Calculated properties

With ωB97M-V//ωB97X-D3(BJ), we obtain for the product complex of the gas-phase ligand exchange InCl3 + SiH(CH3)3 → InHCl2 + SiCl(CH3)3 (singlet) (remark: not checked against measurements) a ΔH_298 with respect to the isolated reactants of -77.8 kJ/mol.

Calculations on HCl* → Cl* + H* on Cl-precovered Mo(110) (8.0 Cl atoms/nm²) (slab cell with a surface area of 1.12 nm²) with harmonic transition-state theory on RPBE//rev-vdW-DF2 (remark: an adsorbed state may be short-lived; the layer rearranges into a higher form than its reference, and a lower one may exist; the saddle is mainly another motion than the bond's breaking) yield a 200 °C forward rate constant, log10(k/s⁻¹) of 3.2, a 300 °C forward rate constant, log10(k/s⁻¹) of 4.6 and a 400 °C forward rate constant, log10(k/s⁻¹) of 5.7.

With r2SCAN on HSE06 geometries, we obtain for yttrium-site hafnium paired with yttrium-site germanium in cubic Y₂O₃ (Ia3̄) (charge -1, spin 1/2, on the Y site with 6 O at a mean 2.28 Å and the Y site with 6 O at a mean 2.28 Å, about C1 symmetry, nucleus: O with 1 Hf at 2.05 Å and 2 Y at 2.26 to 2.27 Å, 3.18 Å from the atom with the most spin) (remark: in a test radical the isotropic part was over 25% off the all-electron value) an isotropic ¹⁷O HFCC of -13.0 MHz and an anisotropic ¹⁷O hyperfine coupling constant b (A∥ = a + 2b) of -2.81 MHz.

Calculations on wurtzite-structure AlN containing 8.33 at.% gallium and 8.33 at.% lanthanum relative to total cations (zero stress, one Al₄₀Ga₄La₄N₄₈ SQS supercell, coherent switching path through the planar layered-hexagonal structure) with r2SCAN+rVV10 (remark: not checked against measurements) yield an energy barrier for polarization reversal of 302.2 meV per formula unit, a reaction energy of polarization switching, E_final − E_initial, without dopant rearrangement of 4.6 meV per formula unit and a switched charge density along c divided by two (P_s) of 127.8 μC cm⁻².

With HISS, we obtain for an O vacancy near the interface of HfO2 on GaAs(110) (0.8 Å into the amorphous HfO2 from interface 1, the upper (110) face of GaAs against HfO2, at a site bonded to 1 Ga + 2 Hf) (remark: one site in one model; a metastable level in HSE06; not converged with the cell's size; the same calculation in HSE06 missed its lab check) a -1/-2 trap level above the GaAs valence band edge of 1.24 eV.

Calculations on an N atom (bonded to 2 C and Ta; N-C 1.44 Å, N-Ta 2.06 Å) of intact adsorbed Ta(NMe2)5 on bare TiN(100) (coverage 0.86 per nm²) with r2SCAN ΔSCF on r2SCAN+rVV10 geometries (remark: not checked against measurements) yield an initial-state part of the N 1s shift (relative to N bonded to 2 C and Ta in gaseous Ta(NMe2)5, a mean over 5 such atoms, after adding the adsorbate-free surface's work function) of -0.10 eV.

Calculations on the reaction O-W(NtBu)2(NMe2)* → O-WH(NtBu)2* + MeN=CH2 (β-hydride elimination; following O-H* + W(NtBu)2(NMe2)2 → O-W(NtBu)2(NMe2)* + HNMe2; the grafted W is bonded to one O of the surface) on α-cristobalite SiO₂(101) slab with 4.9 single Si–OH groups per square nanometer of surface (A_cell = 1.63 nm²) with r2SCAN+rVV10 (remark: charges from the smooth valence density) yield a Bader atomic charge on the reacting W centre at the saddle point of 2.42 e, a Bader atomic charge on the reacting C centre at the saddle point of 0.64 e, a Bader atomic charge on the reacting N centre at the saddle point of -1.34 e and a Bader atomic charge on the reacting H centre at the saddle point of -0.39 e.

With ωB97M-V/SMD//B3LYP-D4, we obtain for breaking of the Ge–O bond of cluster Ge(GeH₃)₂(OH)–OGeH₃ (model of the native oxide on germanium) by HF in water (3 additional explicit H₂O, etchant at 1 mol L⁻¹, alternative pathway (associative) rather than the lowest found) (remark: this method missed its lab check) a largest free energy barrier at 25 °C measured from the reactants or any preceding minimum of 57.7 kJ/mol.

Calculations on Be-doped polar orthorhombic ZrO₂ (Pca2₁) with Be on 3.12% of cation sites and charge-compensating vacancies on 1.56% of O sites (ε_xx = ε_yy = -2% referred to the polar phase's (111) plane, this phase's own lowest-energy orientation, one SQS realization, Zr₃₁BeO₆₃) with r2SCAN+rVV10 yield an effective coordination number of Be of 3.0, an average bond distance of Be to its bonded neighbors of 1.564 angstrom, an effective coordination number of Zr of 6.7, an average bond distance of Zr to its bonded neighbors of 2.128 angstrom, an effective coordination number of O of 3.3 and an average bond distance of O to its bonded neighbors of 2.101 angstrom.

Calculations on an ordered monolayer of the thiol C8H18S (R-SH → RS* + H*, R = octyl, H* on a surface anion) on bare MgO(100) surface (3.79 molecules/nm², 1 per cell) with rev-vdW-DF2 (remark: this kind of calculation missed its lab check; such tilts were far too large; protons moved, so the layer isn't quite the equation's product) yield a chain tilt θ_t away from the perpendicular to the surface of 48 deg.

Calculations on GaSb (F-43m) (in hydrostatic tension) with DFT (r2SCAN) (remark: on a coarse k-mesh that may miss the band edges) yield a band gap at the r2SCAN maximum stress of 0.00 eV.

With optB88-vdW//rev-vdW-DF2, we obtain for the elementary step CH₃CH₂OH* → CH₃CHOH* + H* on CH₂CHCHCH₂-covered Ru(0001) with 2.0 preadsorbed CH₂CHCHCH₂ per nm² (slab cell with a surface area of 1.02 nm²) (remark: the same calculation in rev-vdW-DF2 missed its lab check on clean surfaces' barriers) an E_a from the adsorbed reactant of 0.84 eV and an activation barrier for the back reaction starting from separately adsorbed products of 0.94 eV.

Calculations on AlSb (F-43m) with O replacing 3.12% of the Sb atoms (5.4×10²⁰ cm⁻³) (periodic charge-neutral dopants, lattice of the undoped crystal from vdW-corrected r2SCAN (rVV10), site point group 3m, no spin-orbit coupling) with LAK on r2SCAN geometries (remark: not checked against measurements) yield a ΔE_V on doping (host-core aligned) of -0.045 eV, a VBM spectral weight of 73 %, an O contribution to the valence band maximum of 0.7 %, a valence-band-edge spin splitting ΔE_v (minority − majority) of 0.029 eV, a ΔE_CBM (doped minus undoped, host cores aligned) of 0.020 eV and a CBM spectral weight of 79 %.

Calculations on copper at an interstitial site in corundum (Al₂O₃) (net spin moment: 1 μB for charge 0, 0 μB for charge -1, metastable defect configuration for charge 0) with hybrid DFT (HSE06) (remark: one charge is never the lowest (negative U)) yield an acceptor ionization energy (0/-) of 6.59 eV and a (0/-) CTL below the CBM of 1.52 eV.

With r2SCAN+rVV10, we obtain for a surface Si atom (bonded to 3 N, and to O of the adsorbate; 0.2 Å below the adsorbate-free surface's top heavy atom) beside intact adsorbed N2O on β-Si₃N₄ (0001) surface without adsorbates (adsorption density 0.67 nm⁻²) (remark: the surface is metastable, as it has a lower form) a shortest Si–N bond length of 1.72 angstrom, a maximum bond distance r_max(Si–N) of 1.76 angstrom and a Si(surface)-O(adsorbate) bond distance of 1.69 angstrom.

With HSE06 ΔSCF on r2SCAN+rVV10 geometries, we obtain for an F atom (bonded to 3 Hf of the surface) of reacted ClF3 (split into ClF (on O) and 2 × F (on Hf)) on bare monoclinic HfO2(-111) (coverage 0.76 per nm²) (remark: not checked against measurements; other products may be lower) a core-level F 1s binding-energy shift relative to F bonded to Cl in gaseous ClF₃, a mean over 3 such atoms of -2.43 eV.

Calculations on the reaction CCHCHCHCCHCHC* → CHCHCCHCHCHC* + C* on Pt(111) with RPBE//rev-vdW-DF2 (remark: not checked against measurements) yield a reaction energy E_rxn, non-interacting separate adsorbates of 0.12 eV.

With DFT (r2SCAN), we obtain for phosphorus on the indium site paired with phosphorus-site carbon in InP (charge +1, C3v symmetry, local vibrational mode: the 5th highest of 8 found about its light atoms, mostly of atoms other than the defect's P and C, in a phonon gap) (remark: its lab check passed, but had no case like this; further local modes may be missing) a vibrational frequency in the harmonic approximation of 267 cm-1.

With r2SCAN-D4/SMD//B3LYP-D4, we obtain for Ga-O bond breaking by HF(aq) plus H₃O⁺(aq) in Ga₂O₃ modeled as a Ga(OH)F(H₂O)-OGa(OH)₂(H₂O) cluster (explicit solvation by 3 extra waters, 1 molar etchant in preassociated form, bond from metal to entering group formed first) (remark: this method missed its lab check; includes the metal's uptake of water; the metal may hold too few waters; forms with a further bridge, which can be much lower, were left out) a G_rel of the reactant complex (RC) at 25 °C, with the infinitely separated reactants set to zero of -59.1 kJ/mol, a Gibbs energy of activation Δ‡G for TS1 measured from the isolated reactants (formation of the Ga-F bond, 25 °C) of -49.7 kJ/mol, a free energy of intermediate 1 (bond not yet cleaved, new ligand other than water bound to the metal) at 25 °C with respect to the separated reactants of -79.0 kJ/mol, a ΔG‡(TS2, H transfer) measured from the separated reactants at 25 °C of -52.8 kJ/mol, a Gibbs free energy of the second intermediate (bond intact, new non-water ligand on the metal) relative to the separated reactants at 25 °C of -48.2 kJ/mol and a ΔG(TS3, Ga–O cleavage) vs. separated reactants at 25 °C of -48.2 kJ/mol.

Calculations on one Br atom captured by the Al monovacancy in cubic Al₂Au (Fm3̄m) (4 Au and 6 Al around the Br atom, energy to form the vacancy counted, Br₂ gas as the Br source, removed Al placed in a pure Al reservoir) with RPBE on rescaled r2SCAN geometries (remark: not checked against measurements) yield a heat of solution without zero-point correction of 2.40 eV and a dissolution energy with r2SCAN zero-point correction of 2.41 eV.

Calculations on a Ti atom (bonded to 3 N at 2.04 to 2.10 Å and 2 O at 2.12 to 2.19 Å; 3.8 Å from the defect's centre; in the electrode's outer plane that the polarization points towards) at Cl on O's site (1.6 Å into the orthorhombic Hf0.5Zr0.5O2 from the electrode's outer plane that the polarization points towards) in a stack of TiN(111)–Hf₀.₅Zr₀.₅O₂–TiN(111) sandwich structure with Hf₀.₅Zr₀.₅O₂ in the orthorhombic phase with LAK ΔSCF on r2SCAN geometries (remark: atoms' shifts narrowly missed their lab check; one small model of the interface; includes a wider rearrangement of the stack; atoms move off their sites; the stack's own moments are left out) yield a Ti 2p chemical shift relative to the same atom in the absence of the defect of -0.19 eV.

Calculations on a Si atom (bonded to 3 Cl and Si; one of 2 alike) of intact adsorbed Si2Cl6 on bare AlN(101̄0) surface (adsorption density 1.08 nm⁻²) with r2SCAN+rVV10 (remark: at best metastable, as a reacted form is lower) yield a shortest Si–Cl bond length of 2.01 angstrom, a maximum bond distance r_max(Si–Cl) of 2.08 angstrom, a length of the Si–Si bond of 2.35 angstrom and a z coordinate relative to the highest non-hydrogen atom of the slab without adsorbate of 3.3 angstrom.

Calculations on the reaction Al(N(CH3)2)3* → Al(N(CH3)2)2* + N(CH3)2* on Al/Ni-terminated NiAl(110) precovered with 3.0 (EtCp) per nm² (slab cell with a surface area of 1.64 nm²) with r2SCAN+rVV10//rev-vdW-DF2 (remark: the same calculation in rev-vdW-DF2 missed its lab check on clean surfaces' barriers; the layer rearranges into a higher form than its reference, and a lower one may exist; it binds differently on the clean surface) yield a ΔΔE_TS (covered − clean, each vs. gas phase) of 3.02 eV.

With r2SCAN with HSE06 band edges, we obtain for Se on O's site in HfZrO4 (P-1) (an ordered alloy, on the 2i site with 1 Hf + 2 Zr + 1 O neighbours at a mean 2.20 Å) a ZPL of the conduction-band-to-defect transition (initial charge state +2) of 2.92 eV, a lattice reorganization energy λ (e⁻ capture, initial q = +2) of 2.01 eV, an average phonon energy for electron capture in charge state +2 of 41 meV, a lower bound on the Huang–Rhys factor S for electron capture in charge state +2 of 48.9, a classical NMP barrier (e⁻ capture, initial charge state +2) of 0.10 eV and a 300 K emission peak width (FWHM) for capture of a CBM electron by the +2 charge state of 0.83 eV.

Calculations on interstitial Re in Mo2N (I41/amd) with optB86b-vdW on r2SCAN geometries (remark: not checked against measurements; the host's order may not be its lowest; the perfect host can distort, which makes this less sure; a lower, disordered structure isn't counted) yield a solution energy of Re relative to bulk Re of 6.68 eV.

With r2SCAN molecular dynamics, we obtain for a recoil event initiated on the gallium sublattice of cubic GaP (F4̄3m) (144-atom simulation box at 0 K, individual trajectory at recoil energy 13.1 eV, 4 bonded P neighbours, impulse along [0.27 -0.77 1] at 48° to the direction towards one of them, Ga atom 3.8 Å forward along the recoil axis and 0.9 Å off it) a final N_vac(Ga) of 1, a final N_vac(P) of 0.00, a residual misplaced atom count (interstitial, shifted or anti-site) of 1, a like-atom replacement count of 0.00 and a final PKA displacement of 4.6 angstrom.

With r2SCAN ΔSCF on r2SCAN+rVV10 geometries, we obtain for an N atom (bonded to H and 2 Si, and to Si of the surface) of intact adsorbed SiMe3(NHSiMe3) on bare Si0.5Ge0.5(100), with buckled dimers (p(2×2)) (coverage 0.82 per nm²) (remark: its lab check passed, but had no case like this; one random arrangement of the alloy) a N 1s binding energy (referenced to the vacuum level of the adsorbate-free surface, calibrated to one measured line) of 404.49 eV.

With HSE06 on r2SCAN+rVV10 geometries, we obtain for polar orthorhombic (Pca21) Hf0.25Zr0.75O2 with La on 6.25% of the cation sites and compensating vacancies on 1.56% of the O sites (stress-free, one quasi-random Zr23Hf7La2O63 cell, uniform polarization reversal through the tetragonal structure) (remark: not checked against measurements) an energy barrier for polarization reversal of 49.2 meV per formula unit.

Calculations on the first transition state in the aqueous oxidation of the Si-Si bond of SiHF2-SiH3 (a cluster model of silicon) by H2O2 with NH3 (3 further explicit waters, etchant at 1 mol/L, its parts already together, multistep oxidation; at this point: Si-O forms and H transfer) with ωB97M-V/SMD//B3LYP-D4 yield a Si-Si Wiberg bond order (bond to the leaving group) of 0.95, an intrinsic atomic orbital (IAO) charge on the Si center of 1.31 e, an intrinsic atomic orbital (IAO) charge of the departing silicon of 0.35 e and a Wiberg index of the developing Si···O bond of 0.10.

With HSE06 on r2SCAN geometries, we obtain for a Zn atom (bonded to 4 O; 3.32 Å from the defect) at an O vacancy holding one H (charge -1; as H on metal; the missing O was bonded to 1 In and 2 Zn; nearest metals Zn at 1.6 Å, Zn at 1.8 Å, In at 1.8 Å, In at 2.8 Å and Zn at 2.8 Å) in a-In–Ga–Zn–O with cation ratio In:Ga:Zn = 1:1:4 (remark: such values missed their lab check; a learned potential made the glass; metals trap two of the electrons, and in HSE06 such forms are almost never as stable as charge +1) a ⁶⁷Zn NMR quadrupolar coupling parameter C_Q of 12.7 MHz.

With G0W0@ωB97X-D3(BJ)//ωB97X-D3(BJ), we obtain for gaseous PH2(NMe2) (name: (dimethylamino)phosphine) (remark: not checked against measurements) an ionization energy of occupied level 10, counted from the highest, degenerate levels grouped of 21.8 eV, an ionization energy of occupied level 11, counted from the highest, degenerate levels grouped of 23.3 eV and an ionization energy of occupied level 12, counted from the highest, degenerate levels grouped of 28.3 eV.

With RPBE//rev-vdW-DF2, we obtain for the reaction H2* → 2 H* on Rh(211) precovered with 2.2 (EtCp) per nm² (1.78 nm² cell) (remark: it may split as it lands; the layer rearranges into a higher form than its reference, and a lower one may exist; the search may have missed a lower arrangement of the layer) an E_a from the adsorbed reactant of 0.23 eV.